r2SCAN-D4/SMD//B3LYP-D4 gives the aqueous cleavage of the B-O bond of B(OH)2-OSi(OH)3 (a cluster model of borosilicate glass) by HF2⁻ (2 further explicit waters, etchant at 1 mol/L, associative path) (remark: this method missed its lab check; the change with temperature is unreliable) a log₁₀(k_TST/s⁻¹) per bond (80 °C, [etchant] = 1 M) of 6.4. r2SCAN+rVV10 on r2SCAN geometries predicts that Ag dissolved interstitially in a-SiCN:H with 21% H (in charge state -1, EF = (E_VBM + E_CBM)/2, averaged over the most favourable site per cell) (remark: not checked against measurements; the glass is a bond-switching model; the guest binds to a flaw of the glass in some cells; the glass settled further in some cells) has an insertion energy relative to bulk Ag of 1.19 eV and a solution energy (atomic Ag reference) of -1.98 eV. transition-state theory on r2SCAN+rVV10 predicts that the etch step (*O)2SiF2 + H2O(g) → (*O)SiF2(OH) + *OH (H2O breaking the Si-O back bond; once the site has reacted with 1 HF) on α-quartz SiO2(10-10) at 7.6 vicinal silanol groups/nm² (A_cell = 1.31 nm²) (remark: this method missed its lab check on barriers; a higher saddle may lie on the way) has a decadic logarithm of the barrier-crossing frequency per vacant site in s⁻¹ from the gas at 1 Torr and 250 °C of -3.6, a decadic logarithm of the barrier-crossing frequency per vacant site in s⁻¹ from the gas at 1 Torr and 600 °C of -1.5, a log10(k/s⁻¹) for barrier crossing from the adsorbed state at 25 °C of -8.4, a log10(k/s⁻¹) for barrier crossing from the adsorbed state at 250 °C of 0.2 and a log10(k/s⁻¹) for barrier crossing from the adsorbed state at 600 °C of 4.8. RPBE//rev-vdW-DF2 predicts that cyclo[CCH2CH2CHCHCH2CH2CH]_ads → cyclo[CCH2CH2CHCHCH2CHCH]_ads + H_ads at the rhodium (100) surface has a transition-state energy relative to the adsorbed reactant of 0.19 eV. r2SCAN+rVV10//rev-vdW-DF2 predicts that Ru(acac)2(CO)2* → Ru(acac)(CO)2* + acac* on Ru(10-15)/CH3 (4.1 CH3 per nm²) (1.69 nm² cell, acac: acetylacetonate) (remark: the same calculation in rev-vdW-DF2 missed its lab check on clean surfaces' barriers; the clean surface was searched harder than the layer; DFT didn't follow the whole path; the clean surface's value is doubtful) has a ΔETS relative to the clean surface (gas-phase reference for both) of 1.46 eV. r2SCAN with HSE06 band edges gives a Ni dopant on an Al site (NiAl) in Al7BN8 in Cm (ordered alloy, Wyckoff position 4b, coordinated by 4 N at an average distance of 1.90 Å) (remark: this method missed its lab check on levels) a zero-phonon line for electron capture in charge state 0 of 2.79 eV, a Franck–Condon relaxation energy on electron trapping by the 0 charge state of 0.76 eV, a mean energy of the phonons coupled to electron capture by a center of charge 0 of 81 meV, a classical nonradiative multiphonon (NMP) barrier for electron capture in charge state 0 of 1.35 eV and a PL FWHM (300 K, electron capture, initial charge 0) of 0.61 eV. PBEsol on HSE06 geometries predicts that a N dopant on an O site adjacent to a N dopant on an O site (NO–NO) in IGZO in P2/m (Ga and Zn ordered in rows, charge +1, spin 1/2, on the O site with 2 Ga and 2 Zn at a mean 1.99 Å and the O site with 2 Ga and 2 Zn at a mean 1.99 Å, about C2h symmetry, nucleus: N with 1 N at 1.39 Å, 1 Ga at 1.85 Å and 2 Zn at 2.27 to 2.29 Å, part of the defect and with the most spin, mean of 2 alike) (remark: the sign means little, as η is near 1) has a ¹⁴N NQCC of -2.98 MHz. HSE06 predicts that interstitial H near the polar-face SiO2/4H-SiC interfaces, model 3 (2.4 Å into the amorphous SiO2 from interface 2, the C face, (000-1), of 4H-SiC against SiO2, bonded to 1 O at charge +1, bonded to 1 O at charge -1) (remark: one site in one model; includes a wider rearrangement of the stack; its rebonding leaves an atom further out short of a bond; involves a charge that breaks a bond of the interface's own; the H stays a proton, with its electrons on the stack's own atoms; its depth differs with its charge; this method missed its lab check; includes rebonding) has a mass-weighted displacement ΔQ between charge states +1 and 0 of 12.4 amu^½ Å.